Computed values

According to HSE06 hybrid DFT, Li5VP2O8F2 (space group P21/c, no. 14) has a sizes of the largest moments within atomic spheres (V) of 1.55 μB.
According to HSE06 hybrid DFT, CoNiLiF6 (space group P42nm, no. 102) has a sizes of the largest moments within atomic spheres (Co) of 3.20 μB, a sizes of the largest moments within atomic spheres (Ni) of 1.74 μB and a sizes of the largest moments within atomic spheres (F) of 0.12 μB.
According to HSE06 hybrid DFT, MoOF3 (space group Cm, no. 8) has a sizes of the largest moments within atomic spheres (Mo) of 0.92 μB.
At the HSE06 hybrid DFT level, Ir3NiBa2O12 (space group C2/m, no. 12) shows a sizes of the largest moments within atomic spheres (Ir) of 0.88 μB and a sizes of the largest moments within atomic spheres (O) of 0.23 μB.